{"formula": "hexagonal CsSrCu4Si2(0001) surface", "sg": "P6_3/mmc", "xc": "r²SCAN+rVV10", "γ_surf [J/m^2]": 0.5}
{"formula": "cubic YPd3Se4(310) surface", "sg": "Pm-3n", "xc": "r²SCAN+rVV10", "γ_surf [J/m^2]": 0.8}
{"formula": "monoclinic MoS3Cl(20-1) surface", "sg": "C2", "xc": "r²SCAN+D4", "γ_surf [J/m^2]": 0.2}
{"formula": "tetragonal Li3Te2(102) surface", "sg": "P4/nmm", "xc": "DFT-r2SCAN", "γ_surf [J/m^2]": 0.2}